Calculated properties

[DFT-HSE06] (Al, Ta) co-doped monoclinic Hf0.5Zr0.5O2 (P21/c) with 3.12% Al and 3.12% Ta on the cation sites, stress-free, one quasi-random Hf15Zr15AlTaO64 cell (remark: not checked against measurements): calculated band-gap energy (counting any defect levels) = 5.24 eV
[HSE06 on r²SCAN geometries] a-InGaZnO4, O atom (bonded to 2 In, 1 Ga and 1 Zn; 2.75 Å from the defect) at an O vacancy holding two H (charge 0; as one H on metal and a hydroxyl; the missing O was bonded to 3 In; nearest metals In at 2.0 Å, In at 2.1 Å, In at 2.3 Å, Zn at 3.0 Å and Zn at 3.2 Å) (remark: such values missed their lab check; a learned potential made the glass; it may ionize in a larger cell; includes a lasting rearrangement of the glass): ¹⁷O QCC (C_Q) = 1.98 MHz
[DFT-r2SCAN] HfO4Si in I4_1/amd, Cu-on-Hf substitution, in its lowest form at each charge (remark: not checked against measurements): relaxation volume in charge state -2 with the Fermi level at the valence band maximum = 0.8 Å³, relaxation volume of the defect with charge -2, electron chemical potential at the CBM = -7.1 Å³
[DFT-r2SCAN] an extra Cu atom in organosilicate glass (SiCOH) with two methyl groups to three Si, charge -1, Fermi level at mid-gap, mean over cells' lowest sites (remark: not checked against measurements; the glass is a bond-switching model): solution energy with bulk copper as the reference state = 4.10 eV, formation energy with μ_Cu set to the energy of an isolated Cu atom = 0.20 eV
[HISS] interstitial H at the interfaces of SiO2 on both polar surfaces of GaN, 3.9 Å into the amorphous SiO2 from interface 2, the N face, (000-1), of GaN against SiO2, bonded to 1 O at charge +1, bonded to 1 Ga at charge -1 (remark: one site in one model; shallow levels aren't counted; probably a metastable form): equilibrium trap charge state with the Fermi level at Ev of GaN = 1 e, stable defect charge state at EF = EC of GaN = -1 e
[PBE0-D3(BJ)//ωB97X-D3(BJ)] gas-phase dissociation BMe(NEtMe) → B(NEtMe) + CH3 (remark: not checked against measurements): dissociation energy at 0 K = 3.14 eV
[r²SCAN+rVV10] short-circuited W(110)/Hf0.5Zr0.5O2(001)/W(110) capacitor with a polar Pca2_1 film, 8 cation planes thick, ordered alloy, at -1% biaxial strain, bcc W strained to fit the film, abrupt single-domain model, polarization counted from cubic fluorite (remark: the same calculation in HSE06 missed its lab check): n-type SBH (polarization away from the interface) = 1.69 eV, Φn (P pointing toward the interface) = 1.91 eV, φBp at the interface where P points from the electrode into the film = 2.95 eV, depth of the valence-band maximum below the electrode Fermi level (P toward the interface) = 2.72 eV
[DD-r²SCAN] zinc-blende InP in F-43m, vacancy on the P sublattice, net spin 0 μB at charge +1 and 1 μB at charge 0 (remark: one charge is never the lowest (negative U); such values missed their lab check): spectral width of the emission at T = 0 K (h⁺ capture, initial q = 0) = 0.13 eV
[HSE06-D3(BJ)//r²SCAN+rVV10] clean Si0.5Ge0.5(001)-2×1, reaction PH3(g) → PH2* + H* (dissociative adsorption) at the two atoms of one dimer (bare Si and bare Si), 2.46 nm² cell (remark: not checked against measurements; one random arrangement of the alloy): E_ads before reaction (negative = bound) = -1.48 eV, energy change on going from the separated reactants to the product = -2.34 eV
[r²SCAN with semicore states] non-crystalline In–Ga–Zn oxide with [In]:[Ga]:[Zn] = 10:1:1, O atom (bonded to 3 In at 2.07 to 2.18 Å), defect-free, quenched sample 1 (remark: such values missed their lab check; a learned potential made the glass): ¹⁷O QCC (C_Q) = 5.54 MHz
[scalar-relativistic r²SCAN] isolated neutral O–In diatomic system, lowest electronic state found, classical scattering by the repulsive part of the potential, In striking O at rest, by laboratory energy (remark: not checked against measurements): stopping cross section due to elastic nuclear collisions at 818 eV = 523 eV Å², stopping cross section due to elastic nuclear collisions at 2453 eV = 921 eV Å², stopping cross section due to elastic nuclear collisions at 8177 eV = 1530 eV Å², stopping cross section due to elastic nuclear collisions at 24530 eV = 2100 eV Å²
[DFT-r2SCAN] amorphous In-Ga-Zn oxide (In:Ga:Zn = 3:1:1), O atom (bonded to 4 In; 2.96 Å from the defect) at an O vacancy holding two H (charge 0; as two H on metals; the missing O was bonded to 3 In; nearest metals In at 2.0 Å, In at 2.2 Å, In at 2.5 Å, Zn at 2.6 Å and In at 3.6 Å) (remark: such values missed their lab check; a learned potential made the glass): ¹⁷O QCC (C_Q) = -2.17 MHz, electric-field-gradient (EFG) asymmetry η = 0.53
[B2GP-PLYP-D3(BJ)//ωB97X-D3(BJ)] gaseous TiCl2(OMe)2, name: dichlorodimethoxotitanium (remark: not checked against measurements): VIE = 10.79 eV, adiabatic ionization energy (AIE) = 10.01 eV, vertical electron affinity (VEA) = 0.59 eV, adiabatic electron affinity Eea = 1.42 eV, vertical detachment energy (VDE) of the anion = 2.03 eV
[RPBE//rev-vdW-DF2] the reaction CHCHC* → CHC* + CH* on Si/Ti-terminated C54-TiSi2(131) (axes a < b < c) (remark: not checked against measurements): ΔEr (each adsorbed species calculated separately) = 0.31 eV
[r²SCAN-D4/SMD//B3LYP-D4 with 12 explicit outer waters] conversion of [Sn(H2O)5]²⁺ to dissolved [Sn(C3H2O4)(H2O)2] in water with uptake of one C3H2O4²⁻ and loss of 3 H2O, ligand, in any protonation state: malonate (remark: the same calculation in ωB97M-V/SMD missed its lab check; the method's mean absolute error on like measurements is 1.9 log units): base-10 logarithm of the binding constant K at 25 °C = 4.5
[r²SCAN+rVV10] a shorted capacitor of tetragonal (P4mm) BaTiO3 (001) between Al(001) electrodes, 16 cation planes thick, ending in TiO2 below and BaO above, fcc Al strained to fit the film, abrupt single-domain model, polarized toward the top interface, polarity named as it started, planes counted from the interface that the polarization points away from (remark: not checked against measurements; the film lost most of its polarization as it relaxed; an electrode reconstructed): Bader charge averaged over the cations in cation plane 7 = 2.26 e, Bader charge averaged over the cations in cation plane 8 = 1.55 e, Bader charge averaged over the cations in cation plane 9 = 2.25 e, Bader charge averaged over the cations in cation plane 10 = 1.55 e, Bader charge averaged over the cations in cation plane 11 = 2.26 e, Bader charge averaged over the cations in cation plane 12 = 1.56 e
[rev-vdW-DF2//r²SCAN+rVV10] Hf(OMe)4 adsorbed on bare α-MoO3(010), coverage 0.77 per nm², intact (remark: not checked against measurements; counts from the monomer, though the vapour can be largely dimers): adsorption energy (negative if bound) = -0.33 eV
[B3LYP-D4/C-PCM] the third intermediate in the aqueous cleavage of the Si-Sn bond of Si(OH)3-SnH3 (a cluster model of SiGeSn) by water, 3 further explicit waters, in pure water, associative path; at this point: with the bond broken and a new group on the center: Si–Sn(leaving group) distance = 4.813 Å
[DFT-HSE06] alpha-quartz O2Si in P3_221, defect pair of the H interstitial and a B-on-Si substitution, charge -1, spin 1/2, about C1 symmetry, nucleus: B with 4 O at 1.46 to 1.47 Å, part of the defect, 2.69 Å from the atom with the most spin (remark: this charge is never the stable one; in a test radical the isotropic part was over 25% off the all-electron value): isotropic hyperfine parameter a for ¹¹B = -0.74 MHz, ¹¹B anisotropic hyperfine constant b (A∥ = a + 2b) = 1.11 MHz
[harmonic transition-state theory on RPBE//rev-vdW-DF2] Si3H8(ads) → SiH3SiH2(ads) + SiH3(ads) on hexagonal MoSi2(10-11) (Si termination) (remark: a lower path, on which other bonds change too, may exist; further bonds break past the saddle): log10 of the reactive sticking probability at 300 °C = -18.7
[RPBE] GaP in F-43m, in tension along [100], other stresses relaxed: σ_true (tension, ε = 15%) = 14.4 GPa, σ_true (tension, ε = 17.5%) = 16.4 GPa, σ_true (tension, ε = 20%) = 18.2 GPa, σ_true (tension, ε = 22.5%) = 19.7 GPa, σ_true (tension, ε = 25%) = 20.9 GPa, σ_true (tension, ε = 27.5%) = 21.7 GPa
[r²SCAN on r²SCAN+rVV10 geometries] pristine Ru(0001), surface Ru atom (bonded to 9 Ru, and to F and Mo of the adsorbate; level with the adsorbate-free surface's top heavy atom) beside intact adsorbed MoF6, coverage 0.99 per nm² (remark: at best metastable, as a reacted form is lower): ground-state Bader charge of Ru = 0.11 e, final-state partial charge on Ru from Bader analysis, including the charge of the core hole = -0.19 e
[DFT-r2SCAN] rutile O2Sn in P4_2/mnm, defect pair of a vacancy on the Sn sublattice and a Nb-on-Sn substitution, charge -3, atom: O with 2 Sn at 1.92 to 1.95 Å, 2.2 Å from the defect: ground-state Bader charge of O = -1.25 e, change in O Bader charge relative to the perfect crystal = 0.04 e
[DFT-HSE06] 4H-SiC in P63mc, P on C's site next to a vacancy of C, 4H polytype, charge 0, spin 1/2, on the hexagonal site of C and the quasi-cubic site of C, about Cs symmetry, nucleus: Si with 4 C at 1.88 to 1.89 Å, 3.11 Å from the atom with the most spin, mean of 2 alike (remark: this charge is never the stable one; the isotropic part lacks core polarization): ²⁹Si Fermi contact term = -9.71 MHz, anisotropic ²⁹Si hyperfine constant b (A∥ = a + 2b) = -0.75 MHz